Calculated properties

Compound, Space group, Functional, Remark, Energy relative to the composition-weighted average of Na2BaMgP2O8 and Na2BaMgN2O8 in their P-3 forms [meV atom⁻¹]
Na2BaMgPNO8, #143, PBEsol+D3, doubtful: it includes the strain energy of another functional's geometry, 7.898